We ran HSE06 on r2SCAN geometries on an O atom (bonded to 3 Ga; 3.02 Å from the defect) (the lower in coupling of 2 such) at an O vacancy with one H 2.0 Å away (charge -1; as H on metal; the missing O was bonded to 3 Ga; the metals nearest to the vacant site are Ga at 1.2 Å, Ga at 1.5 Å, Ga at 2.9 Å, Ga at 3.3 Å and Ga at 3.5 Å) in amorphous oxide of Ga and Zn in the atomic ratio 5:1 (remark: such values missed their lab check; a learned potential made the glass; metals trap two of the electrons; includes a lasting rearrangement of the glass) and found that its ¹⁷O quadrupole coupling C_Q (eQV_zz/h) is 5.69 MHz.
We ran LAK on r2SCAN geometries on an O atom (bonded to 4 In at 2.12 to 2.23 Å) (the lower in coupling of 2 such) in amorphous In2O3 (quenched, defect-free, sample ID 7) (remark: such values missed their lab check; a learned potential made the glass) and found that its ¹⁷O quadrupole coupling C_Q (eQV_zz/h) is -1.63 MHz.
When an O atom (bonded to 3 In and 1 Ga; 3.95 Å from the defect) at an O vacancy holding one H (charge +1; as H on metal; the missing O was bonded to 1 In and 2 Ga; nearest metals Ga at 1.9 Å, In at 2.2 Å, Ga at 2.4 Å, Ga at 2.9 Å and Ga at 3.5 Å) in amorphous In-Ga oxide (In:Ga = 1:1) is calculated with HSE06 on r2SCAN geometries (remark: such values missed their lab check; a learned potential made the glass), the ¹⁷O quadrupole coupling C_Q (eQV_zz/h) is -1.72 MHz.
We ran DFT (r2SCAN) on an O atom (bonded to 2 Ga and 2 Zn; to 1 Ga and 2 Zn without the defect; 2.59 Å from the defect) at interstitial H (charge -1; as a hydroxyl; nearest metals Ga at 2.4 Å, Ga at 2.4 Å, Ga at 2.7 Å, Zn at 2.8 Å and Ga at 3.1 Å) in amorphous oxide of Ga and Zn in the atomic ratio 2:1 (remark: such values missed their lab check; a learned potential made the glass; metals trap two of the electrons; includes a lasting rearrangement of the glass) and found that its ¹⁷O quadrupole coupling C_Q (eQV_zz/h) is -2.95 MHz and its asymmetry η_Q of the quadrupole coupling tensor is 0.64.
We ran LAK on r2SCAN geometries on an O atom (bonded to 3 Ga; 3.18 Å from the defect) at an O vacancy (charge 0; the missing O was bonded to 3 Ga; nearest metals Ga at 1.5 Å, Ga at 1.6 Å, Ga at 2.1 Å, Ga at 3.2 Å and Ga at 3.4 Å) in amorphous Ga2O3 (remark: such values missed their lab check; a learned potential made the glass) and found that its ¹⁷O quadrupole coupling C_Q (eQV_zz/h) is 6.44 MHz.
We ran r2SCAN with semicore states on an O atom (bonded to 1 In and 3 Zn at 1.96 to 2.19 Å) in amorphous In-Ga-Zn oxide (In:Ga:Zn = 1:1:4) (defect-free, quenched sample 5) (remark: such values missed their lab check; a learned potential made the glass) and found that its ¹⁷O quadrupole coupling C_Q (eQV_zz/h) is -1.95 MHz.
When an O atom (bonded to 1 In and 2 Ga at 1.88 to 2.11 Å) in amorphous In-Ga oxide (In:Ga = 1:2) (defect-free, quenched sample 5) is calculated with r2SCAN with semicore states (remark: such values missed their lab check; a learned potential made the glass), the ¹⁷O quadrupole coupling C_Q (eQV_zz/h) is 4.44 MHz.
We ran HSE06 on r2SCAN geometries on an O atom (bonded to 2 In and 1 Ga; to 2 In, 1 Ga and 1 Zn without the defect; 2.74 Å from the defect) at an O vacancy holding one H (charge +1; as H on metal; the missing O was bonded to 2 In and 2 Zn; nearest metals Zn at 1.9 Å, In at 2.0 Å, Zn at 2.3 Å, In at 2.4 Å and Ga at 3.4 Å) in a-InGaZnO4 (cooling rate 3 K/ps) (remark: such values missed their lab check; a learned potential made the glass) and found that its ¹⁷O quadrupole coupling C_Q (eQV_zz/h) is -4.18 MHz.
When an O atom (bonded to 2 In and 2 Zn; 3.87 Å from the defect) at interstitial H (charge -1; as a hydroxyl; nearest metals Zn at 2.5 Å, Zn at 2.6 Å, Ga at 2.6 Å, Zn at 2.7 Å and Zn at 3.0 Å) in amorphous 5:1:6 indium-gallium-zinc oxide is calculated with DFT (r2SCAN) (remark: such values missed their lab check; a learned potential made the glass; it may ionize in a larger cell; metals trap two of the electrons, and in HSE06 such forms are almost never as stable as charge +1; includes a lasting rearrangement of the glass; the sign means little, as η is near 1), the ¹⁷O quadrupole coupling C_Q (eQV_zz/h) is -2.82 MHz and the asymmetry η_Q of the quadrupole coupling tensor is 0.97.
When an O atom (bonded to 2 In and 2 Zn; 2.98 Å from the defect) at interstitial H (charge -1; as H on metal; nearest metals Zn at 1.6 Å, In at 1.8 Å, Zn at 2.4 Å, Zn at 2.9 Å and Zn at 3.1 Å) in amorphous oxide of In and Zn in the atomic ratio 1:2 is calculated with DFT (r2SCAN) (remark: such values missed their lab check; a learned potential made the glass; usually not the lowest form at this charge), the ¹⁷O quadrupole coupling C_Q (eQV_zz/h) is 2.55 MHz and the asymmetry η_Q of the quadrupole coupling tensor is 0.23.
When an O atom (bonded to 3 Ga; 2.76 Å from the defect) at interstitial H (charge -1; as H on metal; nearest metals Ga at 1.5 Å, Ga at 2.7 Å, Ga at 2.9 Å, In at 3.2 Å and Ga at 3.3 Å) in amorphous oxide of In and Ga in the atomic ratio 1:5 is calculated with HSE06 on r2SCAN geometries (remark: such values missed their lab check; a learned potential made the glass; usually not the lowest form at this charge; includes a lasting rearrangement of the glass), the ¹⁷O quadrupole coupling C_Q (eQV_zz/h) is 6.11 MHz.
We ran LAK on r2SCAN geometries on an O atom (bonded to 3 In and 1 Zn; 2.95 Å from the defect) at interstitial H (charge -1; as a hydroxyl; nearest metals Zn at 2.2 Å, In at 2.3 Å, In at 2.6 Å, In at 2.8 Å and In at 3.4 Å) in amorphous oxide of In and Zn in the atomic ratio 5:1 (remark: such values missed their lab check; a learned potential made the glass; it may ionize in a larger cell; metals trap two of the electrons, and in HSE06 such forms are almost never as stable as charge +1) and found that its ¹⁷O quadrupole coupling C_Q (eQV_zz/h) is -2.17 MHz.
We ran LAK on r2SCAN geometries on an O atom (bonded to 1 Ga and 3 Zn; 3.35 Å from the defect) at interstitial H (charge -1; as a hydroxyl; nearest metals Zn at 2.4 Å, Zn at 2.6 Å, Zn at 2.7 Å, Zn at 2.7 Å and Zn at 2.7 Å) in amorphous oxide of Ga and Zn in the atomic ratio 1:5 (remark: such values missed their lab check; a learned potential made the glass; metals trap two of the electrons, and in HSE06 such forms are almost never as stable as charge +1; includes a lasting rearrangement of the glass; the sign means little, as η is near 1) and found that its ¹⁷O quadrupole coupling C_Q (eQV_zz/h) is -1.80 MHz.
We ran DFT (r2SCAN) on an O atom (bonded to 1 Ga and 2 Zn; 2.75 Å from the defect) at an O vacancy (charge +2; the missing O was bonded to 4 Zn; nearest metals Zn at 2.3 Å, Zn at 2.5 Å, Zn at 2.7 Å, Zn at 2.7 Å and Ga at 3.3 Å) in amorphous oxide of Ga and Zn in the atomic ratio 1:1 (remark: such values missed their lab check; a learned potential made the glass) and found that its ¹⁷O quadrupole coupling C_Q (eQV_zz/h) is 5.79 MHz and its asymmetry η_Q of the quadrupole coupling tensor is 0.58.
When an O atom (bonded to 2 In and 1 Ga; 3.37 Å from the defect) at an O vacancy with one H 2.6 Å away (charge -1; as H on metal; the missing O was bonded to 2 In and 1 Ga; the metals nearest to the vacant site are In at 1.4 Å, In at 1.9 Å, Ga at 2.2 Å, In at 3.4 Å and In at 3.4 Å) in amorphous oxide of In and Ga in the atomic ratio 2:1 is calculated with LAK on r2SCAN geometries (remark: such values missed their lab check; a learned potential made the glass; metals trap two of the electrons, and in HSE06 such forms are almost never as stable as charge +1), the ¹⁷O quadrupole coupling C_Q (eQV_zz/h) is 5.31 MHz.
We ran HSE06 on r2SCAN geometries on an O atom (bonded to 2 In and 1 Ga; 3.43 Å from the defect) at an O vacancy holding one H (charge -1; as H on metal; the missing O was bonded to 2 In and 1 Ga; nearest metals Ga at 1.9 Å, In at 2.3 Å, In at 2.3 Å, In at 3.3 Å and In at 3.5 Å) in amorphous In-Ga-Zn oxide (In:Ga:Zn = 3:2:1) (remark: such values missed their lab check; a learned potential made the glass; it may ionize in a larger cell; metals trap two of the electrons, and in HSE06 such forms are almost never as stable as charge +1) and found that its ¹⁷O quadrupole coupling C_Q (eQV_zz/h) is 5.05 MHz.
We ran LAK on r2SCAN geometries on an O atom (bonded to 1 In and 3 Zn; 3.14 Å from the defect) at an O vacancy with one H 3.2 Å away (charge -1; as H on metal; the missing O was bonded to 4 Zn; the metals nearest to the vacant site are Zn at 1.5 Å, Zn at 1.6 Å, Zn at 2.0 Å, Zn at 2.7 Å and Zn at 3.2 Å) in amorphous oxide of In and Zn in the atomic ratio 1:3 (remark: such values missed their lab check; a learned potential made the glass; it may ionize in a larger cell; metals trap two of the electrons, and in HSE06 such forms are almost never as stable as charge +1) and found that its ¹⁷O quadrupole coupling C_Q (eQV_zz/h) is 1.63 MHz.
We ran HSE06 on r2SCAN geometries on an O atom (bonded to 2 In and 1 Ga; 2.60 Å from the defect) at an O vacancy holding two H (charge +2; as one H on metal and a hydroxyl; the missing O was bonded to 3 In and 1 Zn; nearest metals In at 2.0 Å, Zn at 2.3 Å, In at 2.4 Å, In at 2.8 Å and Zn at 2.8 Å) in amorphous In-Ga-Zn oxide (In:Ga:Zn = 2:1:3) (remark: such values missed their lab check; a learned potential made the glass) and found that its ¹⁷O quadrupole coupling C_Q (eQV_zz/h) is 4.61 MHz.
When an O atom (bonded to 2 Ga and 1 Zn; 3.15 Å from the defect) at an O vacancy with one H 2.5 Å away (charge +1; as H on metal; the missing O was bonded to 3 Ga; the metals nearest to the vacant site are Ga at 1.8 Å, Ga at 2.2 Å, Ga at 2.3 Å, Zn at 2.8 Å and Ga at 3.1 Å) in amorphous 1:4:1 indium-gallium-zinc oxide is calculated with DFT (r2SCAN) (remark: such values missed their lab check; a learned potential made the glass), the ¹⁷O quadrupole coupling C_Q (eQV_zz/h) is 5.10 MHz and the asymmetry η_Q of the quadrupole coupling tensor is 0.78.
We ran r2SCAN with semicore states on an O atom (bonded to 2 In and 2 Ga at 1.96 to 2.20 Å) in amorphous oxide of In and Ga in the atomic ratio 3:1 (quenched, defect-free, sample ID 8) (remark: such values missed their lab check; a learned potential made the glass) and found that its ¹⁷O quadrupole coupling C_Q (eQV_zz/h) is 2.74 MHz.
When an O atom (bonded to 2 In and 2 Ga; 3.82 Å from the defect) at interstitial H (charge -1; as a hydroxyl; nearest metals Ga at 2.6 Å, Ga at 2.7 Å, In at 2.7 Å, In at 2.8 Å and In at 3.2 Å) in amorphous 3:1:1 indium-gallium-zinc oxide is calculated with HSE06 on r2SCAN geometries (remark: such values missed their lab check; a learned potential made the glass; metals trap two of the electrons, and in HSE06 such forms are almost never as stable as charge +1), the ¹⁷O quadrupole coupling C_Q (eQV_zz/h) is 4.88 MHz.
When an O atom (bonded to 3 In; 3.02 Å from the defect) at an O vacancy (charge +2; the missing O was bonded to 3 In; nearest metals In at 1.8 Å, In at 2.4 Å, In at 2.5 Å, In at 3.2 Å and In at 3.3 Å) in amorphous In-Ga-Zn oxide (In:Ga:Zn = 10:1:1) is calculated with DFT (r2SCAN) (remark: such values missed their lab check; a learned potential made the glass), the ¹⁷O quadrupole coupling C_Q (eQV_zz/h) is 4.62 MHz and the asymmetry η_Q of the quadrupole coupling tensor is 0.44.
When an O atom (bonded to 1 In and 2 Zn; 3.52 Å from the defect) at an O vacancy (charge 0; the missing O was bonded to 1 In and 2 Zn; nearest metals In at 1.2 Å, Zn at 1.8 Å, Zn at 1.8 Å, In at 3.4 Å and Zn at 3.5 Å) in amorphous In-Zn oxide (In:Zn = 1:1) is calculated with HSE06 on r2SCAN geometries (remark: such values missed their lab check; a learned potential made the glass), the ¹⁷O quadrupole coupling C_Q (eQV_zz/h) is 4.25 MHz.
When an O atom (bonded to 1 Ga and 3 Zn; 3.96 Å from the defect) at an O vacancy holding one H (charge +1; as H on metal; the missing O was bonded to 1 Ga and 3 Zn; nearest metals Ga at 1.7 Å, Zn at 2.0 Å, Zn at 2.1 Å, Zn at 2.6 Å and Zn at 3.4 Å) in amorphous In-Ga-Zn oxide (In:Ga:Zn = 1:3:6) is calculated with LAK on r2SCAN geometries (remark: such values missed their lab check; a learned potential made the glass; the sign means little, as η is near 1), the ¹⁷O quadrupole coupling C_Q (eQV_zz/h) is -2.63 MHz.